Simulation summary

PBE predicts that triclinic KMoS2 (P-1) (uniaxial [100] strain of -2%) has an effective mass of electrons of 0.56 mₑ. GFN1-xTB (tight binding) gives SiGe (P3m1) an average volume per atom of 23.1 A^3/atom. r2SCAN predicts that InGa2PBi2 (I-4m2) has a calculated energy band gap of 0.00 eV. PBEsol predicts that tetragonal ordered Hf0.75Zr0.25O2 (P-4m2) (under biaxial strain of -0.75% in the (100) plane) has a length of lattice vector c of 10.21 Å, a mass per unit volume of 9.699 g cm⁻³, a mean nearest-neighbour distance of 2.062 Å, a smallest first-neighbour distance of zirconium of 2.066 Å, a longest Zr bond length in the first coordination shell of 2.078 Å and a strain perpendicular to the (100) plane of 0.599 %. r2SCAN predicts that Ag2Mn2Ge2O7 (Ama2) has a calculated E_CBM − E_VBM over the mesh k-points only (may exceed the true Eg, taken as 0 if below 0.1 eV) of 0.82 eV. PBE gives rhombohedral ordered Hf0.2Zr0.8O2 (R-3m) a harmonic mean of the directional hole effective masses of 0.716 mₑ. PET-OMat-S (machine-learned potential) gives HgZnSTe (R3m) an average volume per atom of 28.0 A^3/atom. PBEsol predicts that Na6AsPO8 (P23) (at 2.5 GPa) has an effective mass of electrons of 0.46 mₑ. PBE predicts that PbSiGe2 (P-4m2) (P-4m2 order) has an average volume per atom of 27.1 A^3/atom. PBE predicts that rhombohedral HgGaSn2O6 (R3) (under biaxial strain of +3% in the (0001) plane) has a D(E) averaged from about 0.2 eV below to about 0.2 eV above EF of 0.111 states/eV per atom. rev-vdW-DF2 gives rhombohedral ordered Ge0.5Si1.5C3 (R3m) (external pressure of 2 GPa) (remark: doubtful) a D(E) averaged from about 0.2 eV below to about 0.2 eV above EF of 0.176 states/eV per atom. PBE predicts that orthorhombic SrPbZr2O6 (Pmm2) (external pressure of 5 GPa) has a cell length a of 4.117 Å, a unit-cell parameter b of 8.264 Å, a length of lattice vector c of 4.199 Å, a mass per unit volume of 6.662 g cm⁻³, a mean nearest-neighbour distance of 2.152 Å and a smallest first-neighbour distance of strontium of 2.702 Å. BLYP+D3(BJ) gives orthorhombic Ga2Al2SbAs3 (Amm2) (uniaxial [010] strain of +1.5%) a calculated minimum vertical band gap of 0.373 eV. PBE+U gives trigonal ordered Sn0.5Si0.5O2 (P-3m1) a harmonic mean of the directional hole effective masses of 2.120 mₑ. PBE+U gives SrAs2V2O8 (R-3) a maximum local spin moment of 2.620 Bohr magnetons. r2SCAN predicts that orthorhombic ordered Sn2.25Ge0.75O4 (C222) (using the Sn9Pb3O16 cell parameters) has a calculated minimum vertical band gap of 1.654 eV.